DFT results

Calculations on HfNi7Mn8 (Fd-3m) (far pair) with GGA-PBEsol yield a density of states within about 0.4 eV of the Fermi level of 0.835 states/eV per atom, a spin polarisation near the Fermi level of -38.29 %, a net spin moment of the cell of 61.43 μB and a largest spin moment on one atom of 3.371 μB.
With HSE03, we obtain for Zn3Ru6VNb2 (Immm, No. 71) a density of states within about 0.4 eV of the Fermi level of 0.670 states/eV per atom and an energy of mixing from NbRu2Zn and VRu2Zn in the Fm-3m structure of 3.343 meV/atom.
Calculations on Al on the Zn site (Al_Zn) in ZnIr2Hf (Fm-3m, No. 225) (site fraction 1/8) with SOGGA (remark: doubtful) yield a density of states within about 0.4 eV of the Fermi level of 0.394 states/eV per atom.
Calculations on nickel germanide (P213, No. 198) with r²SCAN yield a density of states within about 0.4 eV of the Fermi level of 0.445 states/eV per atom.
Calculations on Ti on the Sn site (Ti_Sn) in tetragonal stannous oxide (site fraction 1/16) with r²SCAN yield a density of states within about 0.4 eV of the Fermi level of 0.137 states/eV per atom, a spin polarisation near the Fermi level of 8.77 %, a net spin moment of the cell of 0.933 μB and a largest spin moment on one atom of 0.461 μB.
Calculations on a neutral C-on-N antisite (site 1 of 3) in Ta4WC2N3 (Cm) (30-atom cell) with HSE06 yield a density of states within about 0.4 eV of the Fermi level of 0.308 states/eV per atom.
With GGA-PBEsol, we obtain for Nb on the Ti site (Nb_Ti) in alpha-PdTi (site fraction 1/16) a density of states within about 0.4 eV of the Fermi level of 1.152 states/eV per atom.
Calculations on a neutral Co-on-Al antisite defect (Co_Al) in AlCo2Hf (Fm-3m, No. 225) (32-site supercell) with r²SCAN yield a density of states within about 0.4 eV of the Fermi level of 0.459 states/eV per atom, a spin polarisation near the Fermi level of 34.73 % and a largest spin moment on one atom of 2.010 μB.
With OFR2, we obtain for ordered Sc2Al0.5In0.5Se (P2/m, No. 10) a density of states within about 0.4 eV of the Fermi level of 0.460 states/eV per atom.
Calculations on CsRb3Hg4 (P1) with r²SCAN yield a density of states within about 0.4 eV of the Fermi level of 0.598 states/eV per atom and an energy of mixing from CsHg and RbHg in the P-1 structure of 2.473 meV/atom.
With OFR2, we obtain for Sn2Fe2OsRuZr2 (P-42m, No. 111) a density of states within about 0.4 eV of the Fermi level of 0.319 states/eV per atom.
Calculations on Ag on the Cu site (Ag_Cu) in Al3Cu2PdZr3 (P-62m, No. 189) (site fraction 1/12) with GGA-PBEsol yield a density of states within about 0.4 eV of the Fermi level of 0.568 states/eV per atom.
With BLYP, we obtain for Ga on the B site (Ga_B) (site 3 of 4) in NiCo2FeB4 (Pm, No. 6) (site fraction 1/16) a density of states within about 0.4 eV of the Fermi level of 0.431 states/eV per atom.
With v2-sregTM, we obtain for Hg on the Ag site (Hg_Ag) in silver(I) arsenate (P-43n, No. 218) (site fraction 1/12) a density of states within about 0.4 eV of the Fermi level of 0.066 states/eV per atom.
With GGA-PBEsol, we obtain for Ge on the As site (Ge_As) (site 1 of 2) in ordered LaAs0.8Sb0.2 (Immm, No. 71) (site fraction 1/12) (remark: doubtful: it relaxed to a cell whose proportions differ from the given one's by over 8%) a density of states within about 0.4 eV of the Fermi level of 0.361 states/eV per atom.
Calculations on RhY2Si3 (P63/mmc, No. 194) with HSEsol yield a density of states within about 0.4 eV of the Fermi level of 0.247 states/eV per atom.
With HSE06, we obtain for Ga on the Al site (Ga_Al) in AlCoRuTa (F-43m, No. 216) (site fraction 1/8) a density of states within about 0.4 eV of the Fermi level of 0.257 states/eV per atom, a spin polarisation near the Fermi level of 99.07 %, a net spin moment of the cell of 8 μB and a largest spin moment on one atom of 1.527 μB.
Calculations on Cr3Mo4 (P6/mmm, No. 191) with TM yield a density of states within about 0.4 eV of the Fermi level of 0.962 states/eV per atom.
Calculations on a neutral Sn vacancy (V_Sn) in SnGa2Au5La (P4/mmm, No. 123) (36-site supercell) with GGA-PBEsol yield a density of states within about 0.4 eV of the Fermi level of 0.392 states/eV per atom.
With HSEsol, we obtain for Nb on the Zr site (Nb_Zr) (site 1 of 2) in Ru2MoZr3Si3 (Cm, No. 8) (site fraction 1/9) a density of states within about 0.4 eV of the Fermi level of 0.258 states/eV per atom.
Calculations on AgPd7Se2 (I4/mmm, No. 139) with SG4 yield a density of states within about 0.4 eV of the Fermi level of 0.651 states/eV per atom.
With GGA-PBEsol, we obtain for a neutral Ti-on-Cu antisite defect (Ti_Cu) in CuRu2Ti3 (P4/mmm, No. 123) (24-site supercell) a density of states within about 0.4 eV of the Fermi level of 0.788 states/eV per atom.
With HSE06, we obtain for Ga4AlMn3Co8 (Pm-3m, No. 221) a density of states within about 0.4 eV of the Fermi level of 0.506 states/eV per atom, a spin polarisation near the Fermi level of -54.53 % and a largest spin moment on one atom of 3.647 μB.
With BEEF-vdW, we obtain for Cd on the Al site (Cd_Al) in Al4CuMo (I4/mmm, No. 139) (site fraction 1/16) a density of states within about 0.4 eV of the Fermi level of 0.174 states/eV per atom.